Al<sub>2</sub>O<sub>3</sub> film on the Al<sub>0.25</sub>Ga<sub>0.75</sub>N(0001) substrate, interstitial H (charge +1; 5.4 Å into the Al0.25Ga0.75N from the interface at the N face (000-1) of Al0.25Ga0.75N; nearest its centre are H at 0.0 Å, N at 1.0 Å and Ga at 1.9 Å) in a stack
functional: PBEsol on HSE06 geometries
remark: atoms' shifts narrowly missed their lab check; one small model of the interface; the glass has partly ordered
initial-state N 1s binding-energy shift caused by the defect (one atom 3.0 Å from the defect's centre, the lower in value of 2 sorts there): 0.35 eV
initial-state N 1s binding-energy shift caused by the defect (one atom 3.0 Å from the defect's centre, the higher in value of 2 sorts there): 0.65 eV
initial-state N 1s binding-energy shift caused by the defect (one atom 3.1 Å from the defect's centre): 0.37 eV
initial-state Ga 2p binding-energy shift caused by the defect (mean over 2 atoms 3.2 Å from the defect's centre): 0.40 eV
initial-state N 1s binding-energy shift caused by the defect (one atom 3.2 Å from the defect's centre): 0.34 eV
initial-state N 1s binding-energy shift caused by the defect (one atom 3.3 Å from the defect's centre): 0.36 eV

pseudomorphic Al0.25Ga0.75N on GaN(0001), N vacancy (charge +3; 1.6 Å into the Al0.25Ga0.75N from the interface at the N face (000-1) of GaN; nearest its centre are Al at 2.4 Å, Ga at 2.4 Å and Ga at 2.4 Å) in a stack
functional: PBEsol on HSE06 geometries
remark: atoms' shifts narrowly missed their lab check; one small model of the interface; the alloy is an ordered stand-in
initial-state N 1s binding-energy shift caused by the defect (mean over 4 atoms 3.2 Å from the defect's centre, the higher in value of 2 sorts there): 1.33 eV
initial-state Ga 2p binding-energy shift caused by the defect (one atom 3.2 Å from the defect's centre): 1.15 eV
initial-state N 1s binding-energy shift caused by the defect (mean over 2 atoms 3.3 Å from the defect's centre): 1.29 eV

Al<sub>0.25</sub>Ga<sub>0.75</sub>N capped with Si<sub>3</sub>N<sub>4</sub> on its polar surfaces, N dangling bond (backed by two Si and one Al) with Se in place of the N (charge +2; 1.4 Å into the amorphous Si3N4 from the interface at the metal face (0001) of Al0.25Ga0.75N; nearest its centre are Se at 0.0 Å, Si at 2.3 Å and Si at 2.3 Å) in a stack
functional: PBEsol on HSE06 geometries
remark: atoms' shifts narrowly missed their lab check; one small model of the interface; includes a wider rearrangement of the stack; its carriers may lie in a trap of the stack's own; a bond of the stack has broken
initial-state N 1s binding-energy shift caused by the defect (one atom 3.4 Å from the defect's centre, the higher in value of 2 sorts there): 3.26 eV

Si3N4 on Si(001), interstitial H (charge +1; 0.4 Å into the amorphous Si3N4 from the interface; nearest its centre are H at 0.0 Å, N at 1.0 Å and Si at 2.3 Å) in a stack
functional: PBEsol on HSE06 geometries
remark: atoms' shifts narrowly missed their lab check; one small model of the interface; a bond of the stack has broken
initial-state N 1s binding-energy shift caused by the defect (one atom 1.0 Å from the defect's centre): 0.64 eV
initial-state Si 2p binding-energy shift caused by the defect (one atom 2.3 Å from the defect's centre, the lower in value of 2 sorts there): 0.30 eV
initial-state Si 2p binding-energy shift caused by the defect (one atom 2.3 Å from the defect's centre, the higher in value of 2 sorts there): 0.38 eV
initial-state N 1s binding-energy shift caused by the defect (one atom 2.7 Å from the defect's centre): 0.38 eV
initial-state N 1s binding-energy shift caused by the defect (one atom 3.1 Å from the defect's centre, the lower in value of 2 sorts there): 0.26 eV
initial-state N 1s binding-energy shift caused by the defect (one atom 3.1 Å from the defect's centre, the higher in value of 2 sorts there): 0.61 eV